- initially bare rutile SnO2(110), after adsorbing 1.6 HBr per nm², 1.29 nm² cell: r2SCAN+rVV10 (remark: from a provisional projection; sensitive to the slab's thickness) average H–O ICOHP of added H bonded to 1 O -9.07 eV, average covalent bond order ICOBI between H and O for newly added H bonded to 1 O 0.76
- initially bare tetragonal SrTiO3(001), TiO2-ended, after adsorbing 9.9 HCl per nm², 1.21 nm² cell: r2SCAN+rVV10 (remark: a rebuilt layer, which a real surface needn't reach; from a provisional projection) average H–O ICOHP of added H bonded to 1 O -9.36 eV, average covalent bond order ICOBI between H and O for newly added H bonded to 1 O 0.77
- fluorinated anatase TiO$_{2}$(001) slab (F_term = 4.7 nm⁻²) + 6.2 HF nm⁻², 1.28 nm² surface cell: r2SCAN+rVV10 (remark: a rebuilt layer, which a real surface needn't reach; from a provisional projection) average H–O ICOHP of added H bonded to 1 O -8.91 eV, average covalent bond order ICOBI between H and O for newly added H bonded to 1 O 0.71